DFT results

According to r²SCAN+rVV10, the reaction Al-O + H2 → Al-H + H-O of one molecule with one Al-O bond in amorphous Al2O3 network (at one 1.83 Å bond picked for a low transition state and for a low product, with the attacked Al bonded to 5 O, and the leaving O to 3 Al at angles of 118° and 148° to the bond, in the product) (remark: a learned potential made the glass; other bonds change too) has a leaving-group distance d(Al–O_lg) at the attacked Al of 3.16 Å, a distance between the attacked Al and the attacking H of the molecule of 1.62 Å, a distance between the molecule's attacking and transferred hydrogen atoms of 1.51 Å and a r(leaving O···transferred H) of 1.00 Å.
At the r²SCAN+rVV10 level, the reaction Al-O + HF → Al-F + H-O of one molecule with one Al-O bond in amorphous HfAl2O5 network (at one 1.8 Å bond picked for a low transition state, with the attacked Al bonded to 4 O, and the leaving O to 3 Al at angles of 120° and 131° to the bond, in the product) (remark: a learned potential made the glass; other bonds change too; the molecule falls apart with no barrier) shows a leaving-group distance d(Al–O_lg) at the attacked Al of 3.07 Å, an Al···F separation of the attacked centre and the guest molecule's F of 1.92 Å, an internuclear distance r from the transferred H to the F of the attacking molecule of 2.34 Å and a r(leaving O···transferred H) of 0.99 Å.